Calculated properties

| Crystal | Functional | Remark | Result |
|---|---|---|---|
| the reaction Ru(EtCp)* → Ru* + (EtCp)* on Ru(10-11) | optB88-vdW//rev-vdW-DF2 | the same calculation in rev-vdW-DF2 missed its lab check; an earlier saddle may be higher; only an estimate, as no saddle converged | E_a from the adsorbed reactant 1.15 eV |
| the reaction NHNH* → 2 NH* on Mo(321) | r2SCAN+rVV10//rev-vdW-DF2 | the same calculation in rev-vdW-DF2 missed its lab check | E_a from the adsorbed reactant 0.20 eV; apparent activation energy relative to the gas-phase reactant -3.67 eV |